First-principles data

layered LiNiO2 (R-3m) / PBE (remark: doubtful: the average over energy may be far from the value at the Fermi level itself, and can even change the other way) / density of states within about 0.2 eV of the Fermi level 0.615 states/eV per atom
Zn3P2 (Pn-3m) / PBE+D3 / density of states within about 0.2 eV of the Fermi level 0.115 states/eV per atom
WIrO6 (P4/mmm) / PBE / density of states within about 0.2 eV of the Fermi level 0.402 states/eV per atom
TaMoS4 (P-6m2), -0.5% biaxial strain in the (0001) plane / revPBE+SOC / density of states within about 0.2 eV of the Fermi level 0.368 states/eV per atom
rutile TaO2 (P4_2/mnm), +1.5% shear strain between [001] and [100] / PBE / density of states within about 0.2 eV of the Fermi level 0.403 states/eV per atom / energy relative to the unstrained cell 0.897 meV/atom / shear stress 1.614 GPa
cubic Co-Ti compound CoTi (Pm-3m) / optB86b-vdW / density of states within about 0.2 eV of the Fermi level 1.095 states/eV per atom / mean Fermi velocity 3.180 10⁵ m/s / spin polarisation near the Fermi level 16.16 % / largest spin moment on one atom 0.755 μB
orthorhombic Sc2ZrAs2Se2 (Pmmm), +2% biaxial strain in the (001) plane / LDA / density of states within about 0.2 eV of the Fermi level 0.387 states/eV per atom / energy relative to the unstrained cell 12.16 meV/atom / mean in-plane stress, positive in tension 4.494 GPa
rutile-type IrO2 / LDA / density of states within about 0.2 eV of the Fermi level 0.449 states/eV per atom / shear modulus (Hill average) 107.8 GPa / Young's modulus (Hill average) 291.7 GPa / elastic constant C11 362.6 GPa / elastic constant C12 314.4 GPa / elastic constant C13 241.4 GPa
AgCuSn2 (Pnnm) / TPSS / density of states within about 0.2 eV of the Fermi level 0.333 states/eV per atom
monoclinic LaTi2SbO6 (Cm), at 4 GPa / PBE / density of states within about 0.2 eV of the Fermi level 0.133 states/eV per atom
hexagonal scandium ruthenium germanide ScRuGe (P-62m) / vdW-DF-C09 / density of states within about 0.2 eV of the Fermi level 0.308 states/eV per atom
hexagonal barium platinum germanide BaPtGe (P-6m2), on the lattice of BaPtSb / PBE / density of states within about 0.2 eV of the Fermi level 0.935 states/eV per atom
rhombohedral Nb2CN (R-3m) / MS2 / density of states within about 0.2 eV of the Fermi level 0.300 states/eV per atom / mean Fermi velocity 7.491 10⁵ m/s
CuAc4HgGe2 (R-3m), on the lattice of LiAc4HgGe2 / PBEsol / density of states within about 0.2 eV of the Fermi level 0.963 states/eV per atom
cubic Ti-Mo-Co compound TiMoCo2 (Fm-3m) / PBE / density of states within about 0.2 eV of the Fermi level 0.739 states/eV per atom / mean Fermi velocity 3.137 10⁵ m/s / spin polarisation near the Fermi level 43.08 % / shear modulus (Hill average) 69.18 GPa / Young's modulus (Hill average) 185.8 GPa / elastic constant C11 258.2 GPa
Pb2GeSn (R3m) / PBE / density of states within about 0.2 eV of the Fermi level 0.275 states/eV per atom / shear modulus (Hill average) 12.32 GPa / Young's modulus (Hill average) 32.82 GPa / elastic constant C11 48.28 GPa / elastic constant C12 24.95 GPa / elastic constant C13 22.75 GPa